Calculations on NiPd4 (I4/mmm) with r2SCAN yield a largest atomic moment of 1.11 μB, a magnetisation of 0.36 T, a size of the spin polarisation at Fermi level of 63 % and a lead of parallel spins over the best other order of 17 meV per magnetic atom.

Calculations on GdAg7NbV7O8F32 (P1) with r2SCANh (remark: the magnetic order is undecided) yield a largest atomic moment of 6.87 μB, a magnetisation of 0.14 T and a lead of parallel spins over the best other order of 0.0 meV per magnetic atom.